{"compound": "bare Ni(111)", "system": "ordered monolayer of the amine C6H7N (R-NH2 → RNH2*, R = phenyl), 3.21 molecules per nm², 1 per cell", "method": "r²SCAN+rVV10 on rev-vdW-DF2 geometries", "remark": "not checked against measurements; uncertain by about 0.2 μB", "change in slab spin moment due to the molecular overlayer (ferromagnetic state) [μB per molecule]": -0.2}